DFT results

## tetragonal Al5Co [I4/mcm, tetragonal]
r2SCAN+rVV10 results
density: 3.52 g/cm³
ΔE vs. competing phases: 32 meV/atom
atomisation energy per atom: 4.17 eV/atom
D(EF): 0.25 per eV per atom

## LiPdPt6 [Fm-3m]
r2SCAN results
volume: 14.7 A^3/atom